Crystal; System; Method; Remark; Result
isolated slab of 8 cation layers cleaved from bulk α-Al2O3 (corundum, R-3c) along the (0001) plane; indexing cell: 4.8 × 4.8 × 13.0 Å, adsorbate: O (as peroxide), coverage per face: 1 O per 20 Å² cell; PBEsol on r2SCAN+rVV10 geometries; not checked against measurements; "surface energy (mean of both faces, relative to the crystal and free O2 at 0 K) 2.48 J/m2; energy relative to the bulk α (corundum, R-3c) phase and free O2 at 0 K 378.7 meV per cation; energy change from the bare film (per O added as a peroxide, taking up O2, negative if favorable) 0.770 eV; magnitude of the difference between its faces' vacuum levels 0.00 eV"
freestanding (110)-oriented cubic Fm-3m HfO2 thin film with a thickness of 3 cation layers; pristine surface, fixed symmetry; HSE06 on r2SCAN+rVV10 geometries; "not checked against measurements; keeps its phase only while its symmetry is held"; "surface energy (mean of both faces) 1.84 J/m2; energy relative to the bulk monoclinic (P21/c) phase 1610.3 meV per cation; magnitude of the difference between its faces' vacuum levels 0.00 eV"
slab model of the monoclinic ZrO2 (100) surface (P21/c, free-standing, 6 cation layers); adsorbate-free; r2SCAN on r2SCAN+rVV10 geometries; not checked against measurements; "surface energy (mean of both faces) 1.73 J/m2; energy relative to the bulk monoclinic (P21/c) phase 498.7 meV per cation; magnitude of the difference between its faces' vacuum levels 0.00 eV"
a free-standing (011) film of 4 cation layers cut from polar orthorhombic (Pca21) Hf0.5Zr0.5O2; polar axis c, Hf and Zr in alternate planes, with 1 × (OH⁻ added on the positive face and H⁺ added on the negative face) per 37 Å² cell; LDA on r2SCAN+rVV10 geometries; not checked against measurements; "surface energy (mean of both faces, relative to the crystal and free H2O at 0 K) 1.15 J/m2; energy relative to the bulk monoclinic (P21/c) phase and free H2O at 0 K 715.6 meV per cation; energy of the crystal that it was cut from relative to the bulk monoclinic (P21/c) phase 43.3 meV per cation; energy change from the bare film (per pair of charges put on the faces, taking up H2O, negative if favorable) -3.605 eV"